First-principles data

| crystal | case | functional | remark | ¹¹⁵In NQCC (C_Q) [MHz] |
|---|---|---|---|---|
| amorphous In-Zn oxide (In:Zn = 2:1) | In atom (bonded to 6 O; 3.60 Å from the defect) at interstitial H (charge -1; as H on metal; nearest metals In at 1.9 Å, In at 1.9 Å, In at 2.5 Å, In at 3.1 Å and In at 3.4 Å) | LAK on r2SCAN geometries | such values missed their lab check, which had only other elements; a learned potential made the glass; the structure isn't a minimum in HSE06; usually not the lowest form at this charge; includes a lasting rearrangement of the glass; the sign means little, as η is near 1 | -157 |
| amorphous indium gallium oxide with an atomic In:Ga ratio of 2:1 | In atom (bonded to 6 O; 3.84 Å from the defect) at an O vacancy holding two H (charge +2; as one H on metal and a hydroxyl; the missing O was bonded to 4 In; nearest metals In at 2.1 Å, In at 2.2 Å, In at 2.5 Å, In at 2.6 Å and Ga at 3.6 Å) | HSE06 on r2SCAN geometries | such values missed their lab check, which had only other elements; a learned potential made the glass | -115 |